{"compound": "α-cristobalite SiO2 (101) with silanol number αOH = 4.9 nm⁻² (single silanols)", "system": "surface O atom (bonded to Si, and to Ru of the adsorbate; 0.5 Å below the adsorbate-free surface's top heavy atom) beside the adsorbed product of the step O-Ru(C5H5)(CO)2* + H2O → O-Ru(OH)(CO)2* + CpH (earlier: RuCpEt(CO)2 binds at O-H and loses Et as C2H6), surface coverage 0.61 nm⁻²", "method": "r2SCAN ΔSCF on r2SCAN+rVV10 geometries", "remark": "its lab check passed, but had no case like this; the product may have lower forms", "core-level O 1s binding energy (from the vacuum level of the adsorbate-free surface, calibrated to one measured line) [eV]": 536.35, "core-level O 1s binding-energy shift (relative to the substrate's own line) [eV]": -1.62, "initial-state part of the O 1s shift (relative to the substrate's own line) [eV]": -0.75, "final-state (screening) part of the O 1s shift (relative to the substrate's own line) [eV]": -0.87}